With HSE06+D3(BJ), we obtain for a near-interface nitrogen vacancy in the hBN/monolayer MoS2 heterostructure (1.8 Å into the h-BN from interface 1, at a site bonded to 3 B, Fermi level at the VBM of monolayer MoS2, against N2 molecules) (remark: one site in one model; not converged with the cell's size; not checked against measurements) a formation energy, charge state +1 of 5.38 eV.
With DD-PBE0, we obtain for interstitial N2 in a-InGaZnO with In:Ga:Zn = 3:1:2 (void-adjacent sites (mean), Fermi energy at the CB minimum, w.r.t. N2 gas) (remark: a learned potential made the glass; not checked against measurements; without dispersion) a formation energy of the defect in the 0 charge state of 1.39 eV.
Calculations on CH2N adsorbed on Al-terminated θ-CuAl2(001) precovered with 8.2 N per nm² (1.46 nm² cell) with optB88-vdW//rev-vdW-DF2 (remark: the same calculation in rev-vdW-DF2 missed its lab check on clean surfaces; the surface itself rearranges; the layer rearranges into a higher form than its reference, and a lower one may exist; the search may have missed a lower arrangement of the layer; may include a further rebuilding of the surface) yield a ΔEf (vs. CH4(g), NH3(g), H2(g)) of -0.16 eV and an adsorption energy relative to that on the clean surface (positive = destabilized) of -0.51 eV.
Calculations on OH adsorbed on O-precovered Ir(111) with 7.8 O atoms per nm² (in-plane cell area 1.03 nm²) with rev-vdW-DF2 (remark: this method missed its lab check on clean surfaces) yield a reaction energy of formation from gaseous H2O and gaseous H2 of 0.61 eV and an adsorption energy relative to that on the clean surface (positive = destabilized) of 0.41 eV.
With optB88-vdW//rev-vdW-DF2, we obtain for Mo(CO)5 adsorbed on Si-terminated tetragonal MoSi2(112) (remark: the same calculation in rev-vdW-DF2 missed its lab check) an E_f (vs. Mo(s), CH4(g), H2O(g), H2(g)) of 7.75 eV.
Calculations on surface-bound Ta(C2H4)F4 on aluminum-terminated Al3Ta(110) with optB88-vdW//rev-vdW-DF2 (remark: the same calculation in rev-vdW-DF2 missed its lab check; some starts fell apart, so it may be short-lived) yield an E_f (vs. Ta(s), CH4(g), HF(g), H2(g)) of -5.10 eV.
Calculations on interstitial F in amorphous In-Ga oxide (In:Ga = 1:2) (at a site where it rests at charge -1 as a fluoride ion, with F bonded to Ga at 1.87 Å, Ga at 2.00 Å, Fermi level at the conduction band minimum, against ½F2) with r²SCAN (remark: a learned potential made the glass; not checked against measurements; one site in one model) yield a formation energy of the defect in the -1 charge state of -2.67 eV.
With optB88-vdW//rev-vdW-DF2, we obtain for surface-bound CN on silicon-terminated CoSi2(111) (remark: the same calculation in rev-vdW-DF2 missed its lab check) a ΔEf (vs. CH4(g), NH3(g), H2(g)) of 2.43 eV.